C15 TaV2 [Fd-3m], (211) surface | LDA | electron work function 4.30 eV
Tl3Mg2F7 [I4/mmm] | HSE06 | calculated band gap 4.62 eV
CsCuS4 [No. 19] | r2SCAN+rVV10 | calculated band gap 1.97 eV
(1 0 0)-oriented half-Heusler TiPtGe surface | the study of adsorption in HSE06 (starting from r2SCAN+rVV10's structures) | adsorption energy E_ads of O at the HSE06 level -0.99 eV | adsorption energy E_ads of S at the HSE06 level -1.59 eV | E_ads(O) − E_ads(S) (HSE06) 0.59 eV